Computed values

1. GdAu in Pnma: r²SCAN enthalpy of formation -0.87 eV per atom
2. monoclinic MoOF$_2$ in P2/m, no. 10: r²SCAN+U enthalpy of formation -2.43 eV per atom
3. cubic ordered Cs$_{0.5}$Rb$_{0.5}$TcCl$_3$ in Fm$\bar{3}$m, no. 225: HSE enthalpy of formation -1.25 eV per atom
4. EuH2B2O3 in P63cm: r²SCAN enthalpy of formation -2.02 eV per atom
5. monoclinic palladium rhenium oxide PdRe$_2$O$_8$ in C2/m, no. 12: r²SCAN+rVV10 enthalpy of formation -1.43 eV per atom
6. Y2AuIn in Fm-3m: r²SCAN enthalpy of formation -0.73 eV per atom
7. triclinic dibromogermane in P1, no. 1: r²SCAN+D4 enthalpy of formation -0.31 eV per atom
8. HgSe in P42/n: r²SCAN+rVV10 enthalpy of formation -0.16 eV per atom [lab value: HgSe (α, F-43m): formation enthalpy = -0.311 eV/atom (298.15 K, third-law evaluation, gas flow vapour pressure)]
9. tetragonal iron(II) telluride in I$\bar{4}$m2, no. 119: r²SCAN+rVV10 enthalpy of formation 0.09 eV per atom
10. cotunnite-type thoria: HSE enthalpy of formation -3.89 eV per atom [lab value: ThO2 (fluorite, Fm-3m): formation enthalpy = -1226.4 kJ/mol (298 K, combustion calorimetry)]
11. LiInO2 in R-3m: r²SCAN+U enthalpy of formation -2.00 eV per atom
12. CuMnO2 in P42/mmc: r²SCAN+U enthalpy of formation -1.33 eV per atom
13. cubic intermetallic NaCaCd$_4$ in F$\bar{4}$3m, no. 216: r²SCAN enthalpy of formation -0.24 eV per atom
14. orthorhombic intermetallic PdSn$_3$ in Cmce, no. 64: GGA-PBE enthalpy of formation -0.28 eV per atom
15. rhombohedral magnesium thioaluminate in R$\bar{3}$m, no. 166: r²SCAN+rVV10 enthalpy of formation -1.38 eV per atom
16. Mn2PtGa in P4/mmm: r²SCAN enthalpy of formation -0.53 eV per atom